Calculations on Re2SiGe (P21) with DFT (PBEsol) yield an energy of formation of -0.12 eV/atom.

With TPSS, we obtain for Zr4TiN5 (R-3m) (remark: doubtful: it includes the strain energy of another functional's geometry) an energy of formation of -1.83 eV/atom.

Calculations on Nb2AsP (Imm2) with DFT (r2SCAN) (remark: doubtful: it includes the strain energy of another functional's geometry) yield an energy of formation of -0.95 eV/atom.

With DFT (PBE), we obtain for CsRbSnI<sub>6</sub> (F-43m) an energy of formation of -1.04 eV/atom.